At the PBEsol on HSE06 geometries level, Cu on La's site in hexagonal La2O3 [P-3m1] (charge +1, spin 1/2, about C1 symmetry, nucleus: La with 7 O at 2.33 to 2.78 Å, 2.78 Å from the atom with the most spin) (remark: a lower, rearranged state exists; the isotropic part lacks core polarization) shows a ¹³⁹La isotropic hyperfine coupling constant of -8.85 MHz and an anisotropic HF constant b of ¹³⁹La (defined by A∥ = a + 2b) of -0.66 MHz.
At the PBEsol on HSE06 geometries level, the complex formed by a substitutional La impurity at the Al site and a substitutional La impurity at the Al site (La_Al–La_Al) in alpha-Al2O3 (charge -1, spin 1/2, about C1 symmetry, nucleus: La with 10 O at 2.18 to 3.04 Å, part of the defect and with the most spin) (remark: hardly checked against measurements for such a metal; the orbital term is left out, and may be large; the isotropic part lacks core polarization) shows a ¹³⁹La isotropic hyperfine coupling constant of 292 MHz and an anisotropic HF constant b of ¹³⁹La (defined by A∥ = a + 2b) of 8.02 MHz.
At the DFT-HSE06 level, the complex formed by a substitutional La impurity at the Hf site and a substitutional Si impurity at the Hf site (La_Hf–Si_Hf) in HfO2 [Pca21] (charge 0, spin 1/2, about C1 symmetry, nucleus: La with 8 O at 2.32 to 2.90 Å, part of the defect, 4.54 Å from the atom with the most spin) (remark: a lower, rearranged state exists; the electron may be partly the host's own; the isotropic part lacks core polarization) shows a ¹³⁹La isotropic hyperfine coupling constant of 29.2 MHz and an anisotropic HF constant b of ¹³⁹La (defined by A∥ = a + 2b) of 9.18 MHz.